1. amorphous Si3N4 surface terminated with 4.3 NH2 and 4.3 NH per nm², etch step (*N)2(*NH)Si(NH2) + HF(g) + HF(g) → (*N)(*NH)SiF(NH2) + *NH + HF(g) (HF breaking the Si-N back bond (to *N), with a second HF as the proton's relay), at the silicon atom originally bound to nitrogen at 1.71, 1.71, 1.81 and 1.85 Å, with the 1.81 Å bond being cleaved, 1.16 nm² slab model: RPBE//r2SCAN+rVV10 (remark: not checked against measurements; a better way to the gas may need less; its edge-sharing tetrahedra may be unusually reactive; one patch of a glass that a learned potential made; one site of one small amorphous model; the surface is metastable, as it has a lower form) desorption energy of the gaseous product 0.30 eV
2. OH-terminated α-quartz SiO2(0001) (geminal silanols, 9.7 OH/nm²), etch step (*O)2SiF2 + HCl(g) + H2O(g) → (*O)SiClF2 + *OH + H2O(g) (HCl breaking the Si-O back bond, with H2O as the proton's relay), simulation cell of 1.44 nm²: HSE06-D3(BJ)//r2SCAN+rVV10 with a ωB97M-V cluster correction (remark: not checked against measurements; a better way to the gas may need less) desorption energy of the gaseous product 0.57 eV
3. H-terminated AlN(000-1), reaction Ga(CH3)3(g) + H* → Ga(CH3)2* + CH4(g) (exchange with a surface group; the molecule's C atom bonds to the surface group's H atom, and the rest of the molecule stays on the surface) at a surface N atom, H coverage of 3/4 monolayer, surface supercell of 1.00 nm²: rev-vdW-DF2//r2SCAN+rVV10 (remark: not checked against measurements; includes a rearrangement after desorption) desorption energy of the gaseous product -0.08 eV
4. H-terminated Si(100)-(2×1) (one H per dimer atom), etch step (*O)(*Si)(*SiH)SiF + HF(g) + H2O(g) → (*Si)(*SiH)SiF2···*OH + H2O(g) (HF adding across the Si-O back bond, with H2O as the proton's relay; O inserted in one of its back bonds), simulation cell of 1.18 nm²: RPBE//r2SCAN+rVV10 (remark: not checked against measurements; a better way to the gas may need less) desorption energy of the gaseous product 0.35 eV
5. (110)-oriented rutile TiO2 with a bare surface, etch step *Ti + *OH + HBr(g) → *Ti-Br + H2O(g) (HBr turning OH into H2O; once the site has reacted with 1 HBr), surface area of 1.15 nm² per cell: ωB97M-V//r2SCAN+rVV10 (remark: not checked against measurements; a better way to the gas may need less; sensitive to the slab's thickness) desorption energy of the gaseous product 1.99 eV
6. Mo(110) with 8.0 O per nm² on its terrace, etch step *MoO + *O → MoO2(g) (the Mo is an adatom, and takes O from the terrace), 1.12 nm² cell: r2SCAN+rVV10 (remark: not checked against measurements; the open-shell product is less sure) desorption energy of the gaseous product 4.80 eV, desorption energy of the gaseous product (from its lowest adsorbed form found) 5.33 eV
7. hydroxylated monoclinic ZrO2(001), with 7.5 bridging OH per nm², etch step *Zr + *OH + HCl(g) → *Zr-Cl + H2O(g) (HCl turning OH into H2O), simulation cell of 1.07 nm²: RPBE//r2SCAN+rVV10 (remark: not checked against measurements; a better way to the gas may need less) desorption energy of the gaseous product 0.27 eV
8. LaF3(0001), ligand transfer F* + Hhfac → hfac* + HF, which hands hfac to a top La atom (originally bonded to 9 F), surface area of 1.33 nm² per cell: rev-vdW-DF2//r2SCAN+rVV10 (remark: not checked against measurements; includes a rearrangement after desorption) desorption energy of the gaseous product -0.06 eV
9. fluorinated (-111) facet of m-HfO2 carrying 18.3 F per square nanometre, ligand transfer F* + SiHCl(CH3)2 → Cl* + SiHF(CH3)2, which hands Cl to a top Hf atom (originally bonded to 5 F and 3 O), surface area of 1.31 nm² per cell: ωB97M-V//r2SCAN+rVV10 (remark: not checked against measurements; includes a rearrangement after desorption; the ligand ends on another atom; the starting site has a lower form; the surface is metastable, as it has a lower form) desorption energy of the gaseous product -0.41 eV
10. otherwise clean Si(001)-2×1, with one P atom just under the site, reaction H* + H* → H2(g) (recombinative desorption) at neighbouring atoms of two dimers in one row (Si-H and Si-H), 2.36 nm² cell: rev-vdW-DF2//r2SCAN+rVV10 (remark: not checked against measurements; a bare dimer is flat rather than buckled in some state; includes a rearrangement after desorption) desorption energy of the gaseous product -0.50 eV
11. Ta(110) with 3.3×10¹⁴ Br/cm² on its terrace, etch step *TaBr3 + *Br → TaBr4(g) (the Ta is an adatom, and takes Br from the terrace), surface area of 1.23 nm² per cell: r2SCAN+rVV10 (remark: not checked against measurements; its electronic state is in doubt; the open-shell product is less sure) desorption energy of the gaseous product 5.19 eV
12. (010)-oriented β-Ga2O3 with a hydroxylated surface, 5.8 terminal and 5.8 bridge-bonded OH per nm², reaction O-H* + O-Sn(NMe2)3* → (O)2Sn(NMe2)2* + HNMe2 (later ligand exchange; following O-H* + Sn(NMe2)4 → O-Sn(NMe2)3* + HNMe2; the grafted Sn is bonded to one O and one OH of the surface), A = 1.37 nm² per surface cell: rev-vdW-DF2//r2SCAN+rVV10 (remark: not checked against measurements) desorption energy of the gaseous product 1.42 eV
13. Nb(110) with 0.8×10¹⁴ Cl/cm² on its terrace, etch step *NbO + *Cl → NbOCl(g) (the Nb is an adatom, and takes Cl from the terrace), surface area of 1.23 nm² per cell: rev-vdW-DF2//r2SCAN+rVV10 (remark: not checked against measurements; the open-shell product is less sure) desorption energy of the gaseous product 5.34 eV, desorption energy of the gaseous product (from its lowest adsorbed form found) 5.64 eV
14. hydroxylated MgO(111), with 13.1 bridging OH per nm², reaction O-H* + Hf(NMe2)4 → O-Hf(NMe2)3* + HNMe2 (first ligand exchange), 0.91 nm² cell: RPBE//r2SCAN+rVV10 (remark: not checked against measurements; includes a rearrangement after desorption) desorption energy of the gaseous product -1.03 eV
15. bare (0001) face of alpha-phase Al2O3, etch step *Al + *OH + HF(g) → *Al-F + H2O(g) (HF turning OH into H2O; once the site has reacted with 1 HF), surface area of 1.37 nm² per cell: r2SCAN+rVV10 (remark: not checked against measurements; a better way to the gas may need less; a surface atom is also pulled from its site) desorption energy of the gaseous product 1.39 eV
16. a-Ta2O5 with 4.7 OH/nm², reaction O-H* + AlEt3 → O-AlEt2* + C2H6 (first ligand exchange), A = 1.27 nm² per surface cell: RPBE//r2SCAN+rVV10 (remark: not checked against measurements; includes a rearrangement after desorption; one patch of a glass that a learned potential made) desorption energy of the gaseous product -0.96 eV